Compound; Space group; Case; Theory; Remark; Result
tetragonal TiMo5Al2; No. 115; Cd substituting for Al, 1 in 8; HSEsol; -; density of states within about 0.4 eV of the Fermi energy 0.460 states/eV per atom
CaPt3Al2; P6/mmm; neutral Ca interstitial, 36-atom cell; r2SCAN+SOC; -; density of states within about 0.4 eV of the Fermi energy 0.277 states/eV per atom
hexagonal Mg14CuBi; No. 187; -; vdW-DF3-opt1; -; density of states within about 0.4 eV of the Fermi energy 0.430 states/eV per atom
BaCo2Si2; I4/mmm; Ga substituting for Si, 1 in 10; HSE06; -; density of states within about 0.4 eV of the Fermi energy 0.211 states/eV per atom
Ir7Ga; Fm-3m; neutral Ga vacancy, 32-atom cell; optB88-vdW; doubtful; density of states within about 0.4 eV of the Fermi energy 0.849 states/eV per atom
HfW2RuO8; Cmm2; -; r2SCAN-L; -; density of states within about 0.4 eV of the Fermi energy 0.343 states/eV per atom
monoclinic Hf3Ta4NbC8; No. 10; Si substituting for C (next to 3 Hf, 1 Nb and 2 Ta), 1 in 16; PBEsol; -; density of states within about 0.4 eV of the Fermi energy 0.291 states/eV per atom
cubic Fe3Ge; No. 221; Re substituting for Fe, 16.7% Re; r2SCAN; -; "density of states within about 0.4 eV of the Fermi energy 0.392 states/eV per atom; spin polarization near the Fermi level -42.31 %; total magnetic moment per cell 13.9 μ_B; maximum spin magnetic moment on a single atom 2.817 μ_B"
orthorhombic TaNb2Mo3; No. 51; neutral Ta on the Mo site (site 2 of 3), 24-atom cell; HSE06; -; density of states within about 0.4 eV of the Fermi energy 0.686 states/eV per atom
Ba2Pd4CuSn3; P-4m2; Cs substituting for Ba, 1 in 8; r2SCAN; -; density of states within about 0.4 eV of the Fermi energy 0.541 states/eV per atom
tetragonal WMo2Al; No. 131; Re substituting for W, 1 in 8; HSE06; -; density of states within about 0.4 eV of the Fermi energy 0.367 states/eV per atom
hexagonal Sr5Bi3; No. 193; -; r2SCAN+SOC; -; density of states within about 0.4 eV of the Fermi energy 0.284 states/eV per atom
rhombohedral BiRu2AlO6; No. 146; neutral Al vacancy, 40-atom cell; PBEsol; -; "density of states within about 0.4 eV of the Fermi energy 0.611 states/eV per atom; spin polarization near the Fermi level -15.51 %; total magnetic moment per cell 4.447 μ_B; maximum spin magnetic moment on a single atom 0.682 μ_B"
rhombohedral Ca2RhPt3; No. 166; neutral Rh vacancy, 24-atom cell; r2SCAN+D3(BJ)-ATM; -; density of states within about 0.4 eV of the Fermi energy 0.511 states/eV per atom
rhombohedral Mg3Pd4Sb; No. 166; -; BEEF-vdW; -; density of states within about 0.4 eV of the Fermi energy 0.306 states/eV per atom
PtNiPb2O6; R3; V substituting for Pb (site 2 of 2), 1 in 6; r2SCAN; "not the ground state; doubtful: two programs disagree under PBEsol"; "density of states within about 0.4 eV of the Fermi energy 0.221 states/eV per atom; spin polarization near the Fermi level -9.49 %; total magnetic moment per cell 5.054 μ_B; maximum spin magnetic moment on a single atom 1.617 μ_B"
ZrCuGaGe; P4/nmm; neutral Cu-on-Zr antisite, 32-atom cell; r2SCAN; -; density of states within about 0.4 eV of the Fermi energy 0.448 states/eV per atom
tetragonal ScZr3Rh12; No. 123; neutral Rh vacancy (site 3 of 5), 32-atom cell; PBEsol; -; density of states within about 0.4 eV of the Fermi energy 0.928 states/eV per atom
monoclinic CsO3; No. 14; -; LDA; -; density of states within about 0.4 eV of the Fermi energy 0.657 states/eV per atom
monoclinic TiV13Co2; No. 8; close pair; HSE06; -; density of states within about 0.4 eV of the Fermi energy 0.857 states/eV per atom
trigonal Y6PdBi2; No. 157; neutral Bi self-interstitial, 27-atom cell; r2SCAN+rVV10+SOC; doubtful: a label or description may not fit the structure that was computed; density of states within about 0.4 eV of the Fermi energy 1.012 states/eV per atom
tetragonal Hf5TiNi4Zn2; No. 139; -; r2SCAN; -; density of states within about 0.4 eV of the Fermi energy 0.977 states/eV per atom
hexagonal La2PdAs2; No. 194; neutral La self-interstitial, 30-atom cell; PBEsol; -; density of states within about 0.4 eV of the Fermi energy 0.330 states/eV per atom
orthorhombic Pd3In; No. 59; -; HSE06; -; density of states within about 0.4 eV of the Fermi energy 0.285 states/eV per atom
cubic Sc2Ir2O7; No. 227; Bi substituting for Ir, 1 in 8; r2SCAN; -; density of states within about 0.4 eV of the Fermi energy 0.359 states/eV per atom
cubic Ba3BiO; No. 221; -; r2SCAN; doubtful; density of states within about 0.4 eV of the Fermi energy 0.599 states/eV per atom
tetragonal BaAu3Ge; No. 129; -; AM05; -; density of states within about 0.4 eV of the Fermi energy 0.382 states/eV per atom
orthorhombic Mn2Co2Ni2Au2N; No. 69; -; optB88-vdW; -; "density of states within about 0.4 eV of the Fermi energy 0.811 states/eV per atom; spin polarization near the Fermi level -21.81 %; maximum spin magnetic moment on a single atom 3.028 μ_B"
cubic HfTaFe4; No. 216; Nb substituting for Ta, 12.5% Nb; PBEsol; -; "density of states within about 0.4 eV of the Fermi energy 1.095 states/eV per atom; spin polarization near the Fermi level -19.13 %; total magnetic moment per cell 45.47 μ_B; maximum spin magnetic moment on a single atom 1.633 μ_B"
tetragonal Ba2Nb5O9; No. 123; -; HSE06; -; density of states within about 0.4 eV of the Fermi energy 0.114 states/eV per atom
tetragonal LaSc2Ni; No. 123; Mn substituting for Ni, 1 in 8; PBEsol; -; density of states within about 0.4 eV of the Fermi energy 1.167 states/eV per atom
C14 Be2W; P63/mmc; -; LDA; -; density of states within about 0.4 eV of the Fermi energy 0.250 states/eV per atom